First-principles data

Q: What does r2SCAN give for Y2Fe7 (R-3m)?
A: The Y-4d N(EF) per eV per Y atom is 0.38 and the Fe-3d N(EF) per eV per Fe atom is 0.54.

Task: estimate the r2SCAN result for Rb2UB2O7 (C2/c).
Answer: E_hull 0.0 meV atom⁻¹, cohesive energy Ec 6.06 eV/atom, D_calc 4.70 g/cc and heat of formation with spin-orbit effects included -2.808 eV/atom

Task: estimate the r2SCAN+rVV10 result for Sr5CaBi4 (C2/m).
Answer: mean atoms-in-molecules (AIM) basin volume for Sr 23.7 Å3, mean atoms-in-molecules (AIM) basin volume for Ca 18.6 Å3 and mean atoms-in-molecules (AIM) basin volume for Bi 64.9 Å3

Task: estimate the r2SCAN result for Ca2Co2GaC (Immm).
Answer: shear modulus 36.7 GPa, modulus of elasticity in tension 95.4 GPa, Poisson's ratio σ 0.30, D_calc 4.35 g/cc, bulk modulus 73.9 GPa and A^U 2.1

Task: estimate the r2SCAN+U result for FeV4O12 (P1).
Answer: elastic stiffness C11 105 GPa, elastic stiffness C12 31.3 GPa, elastic stiffness C13 24.5 GPa, elastic stiffness C22 91.9 GPa, elastic stiffness C23 20.8 GPa and elastic stiffness C33 77.0 GPa

Task: estimate the r2SCAN+U result for K2NaVOF5 (I4mm).
Answer: site-averaged V spin moment (incl. induced contributions) 1 μ_B

Task: estimate the r2SCAN result for LaAg4Al (F-43m).
Answer: Bader partial charge averaged over La sites 1.50 e, Bader partial charge averaged over Ag sites -0.36 e and Bader partial charge averaged over Al sites -0.07 e

Q: What does r2SCAN give for Hf6Zr3O (Cmc21)?
A: The Hf-5d N(EF) per eV per Hf atom is 0.47, the Zr-4d N(EF) per eV per Zr atom is 0.52 and the O-2p N(EF) per eV per O atom is 0.019.

Task: estimate the r2SCAN result for Ta2WMn (Fm-3m).
Answer: N(EF) including spin-orbit coupling 0.52 per eV per atom and cohesive energy with SOC 6.49 eV/atom

Q: What does r2SCAN+U give for KTl4Np3O12 (I4/mmm)?
A: The formation energy per atom is -2.21 eV/atom.

Q: What does r2SCAN give for SrSi6 (Cmcm)?
A: The real part of the dielectric constant at a wavelength of 633 nm is 14 and the imaginary part of the dielectric function at 633 nm is 10.

Task: estimate the r2SCAN+rVV10 result for AgPd2AuF8 (P-1).
Answer: elastic stiffness C11 75.0 GPa, elastic stiffness C12 55.5 GPa, elastic stiffness C13 57.5 GPa, elastic stiffness C22 85.1 GPa, elastic stiffness C23 56.0 GPa and elastic stiffness C33 78.0 GPa

Task: estimate the r2SCAN+rVV10 result for C8H8N2Br2 (C2/m).
Answer: hole eff. mass (b direction) 7.9 m0, mh at 11° to the (100) plane normal 8.1 m0 and mh at 11° to [001] 11 m0

Task: estimate the r2SCAN with spin–orbit coupling result for I-phase Cu2MoS4.
Answer: SOC-induced valence-band spin splitting 0.00 meV, spin-splitting parameter α of the valence band 0.05 eV Å, conduction-electron spin splitting 0.00 meV and conduction-band spin-splitting coefficient α 0.11 eV Å

Q: What does r2SCAN+rVV10 shifted to the HSE06 gap give for InBrCl4 (C2/c)?
A: The absorption threshold for vertical transitions at α = 1 μm⁻¹ is 3.98 eV, the calculated onset energy in excess of the band gap Eg is 0.20 eV, the absorption threshold for vertical transitions at α = 10 μm⁻¹ is 4.29 eV, the direct-transition absorption coefficient α(589 nm) is 0.00 per μm and the ideal solar conversion efficiency of a 0.5 micron thick PV cell without phonon-assisted absorption is 0.0 %.

Q: What does r2SCAN give for Sc2Hf2Rh3 (R-3m)?
A: The dNN(Hf–Rh) is 2.71 angstrom and the dNN(Sc–Rh) is 2.84 angstrom.

Task: estimate the r2SCAN result for PaCrAl (C2/m).
Answer: L* value 80, a* value -1, b* value 2 and C* (CIELAB color) 3

Q: What does r2SCAN give for La3Ni4Ge4 (Immm)?
A: The Ge 4s electron count per atom (filled states) is 1.4, the mean energy of the filled germanium 4s states measured from the Fermi level is -8.72 eV, the Ge 4p electron count per atom (filled states) is 3.1 and the mean energy of the filled germanium 4p states measured from the Fermi level is -2.73 eV.

Q: What does r2SCAN give for Tl2SrCr2O8 (R-3m)?
A: The dNN(Cr–O) is 1.63 angstrom, the dNN(Sr–O) is 2.59 angstrom and the dNN(Tl–O) is 2.66 angstrom.

Q: What does r2SCAN+rVV10 give for Y2In3NpTe6 (C2/m)?
A: The electron effective mass along [100] is 0.40 m0, the electron effective mass me* along the b direction is 0.48 m0 and the effective mass of electrons along the ab-plane normal is 3.5 m0.

Task: estimate the r2SCAN+U+rVV10 result for K2MoOCl5 (Pnma).
Answer: shear modulus 10.0 GPa, modulus of elasticity in tension 25.5 GPa, Poisson's ratio σ 0.27, D_calc 2.79 g/cc, bulk modulus 18.4 GPa and A^U 0.39

Task: estimate the r2SCAN+rVV10 result for LaSb (P4/mmm).
Answer: plasma energy 3.56 eV, root-mean-square Fermi velocity 7.06 ×10⁵ m/s, ρλ 29.3 ×10⁻¹⁶ Ω m², ωp,min 2.33 eV, Drude plasma energy (maximum over directions) 5.22 eV and ρ0λ along the best axis 15.1 ×10⁻¹⁶ Ω m²

Task: estimate the r2SCAN+U result for SrZnMn(PO4)2 (P-1).
Answer: m*_DOS (electrons) 0.51 m0, 300 K effective density of conduction-band states NC 9.2e+18 per cm³, spacing of the two lowest conduction bands in the spin channel of the CBM 1.15 eV, effective hole mass for density of states calculations 20 m0, valence band effective density of states Nv at 300 K 2.2e+21 per cm³ and energy separation to the next valence band of the same spin 0.02 eV

Q: What does r2SCAN give for TaMoGaC (P-3m1)?
A: The average interband contribution to Im(ε) in the 800–2500 nm range is 32.

Q: What does r2SCAN shifted to the HSE06 gap with spin–orbit coupling give for TlCaLaBr6 (P-31c)?
A: The static refractive index n(0) is 1.82, the ε∞ is 3.33, the refractive index n (λ = 589 nm) is 1.87, the Δn(λ → ∞) is 0.021, the optical birefringence at 589 nm is 0.022 and the reciprocal dispersive power is 27.

Task: estimate the r2SCAN shifted to the HSE06 gap result for Sn2(SO4)3 (P-1).
Answer: n (λ = 589 nm, E at 28° to b) 1.73, refractive index at 589 nm for light polarized at 42° to a 1.76 and refractive index at 589 nm at 37° to the c axis 1.76

Task: estimate the r2SCAN+rVV10 result for SrInSnBi (Pmmm).
Answer: absorptive part of the interband relative permittivity at 0.5 eV 84, absorptive part of the interband relative permittivity at 0.75 eV 55, absorptive part of the interband relative permittivity at 1 eV 48, absorptive part of the interband relative permittivity at 1.25 eV 34, absorptive part of the interband relative permittivity at 1.5 eV 27 and absorptive part of the interband relative permittivity at 2 eV 19

Q: What does r2SCAN give for NbCoRh (Cmcm)?
A: The DOS at EF is 0.78 per eV per atom.

Q: What does r2SCAN give for GdCuAl3 (I4mm)?
A: The Bader partial charge averaged over Gd sites is 1.45 e, the Bader partial charge averaged over Cu sites is -2.52 e and the Bader partial charge averaged over Al sites is 0.36 e.

Q: What does r2SCAN give for CsHgF4 (C2/c)?
A: The E_hull is 13 meV atom⁻¹, the cohesive energy Ec is 2.69 eV/atom, the D_calc is 5.58 g/cc and the heat of formation with spin-orbit effects included is -1.922 eV/atom.

Task: estimate the r2SCAN result for U5Mo10B24 (Pmmn).
Answer: formation energy per atom -0.58 eV/atom

Q: What does r2SCAN give for In3Ga2Sn3 (P-1)?
A: The intensity reflection coefficient at 450 nm is 82 %, the intensity reflection coefficient at 550 nm is 82 %, the intensity reflection coefficient at 633 nm is 82 % and the intensity reflection coefficient at 650 nm is 82 %.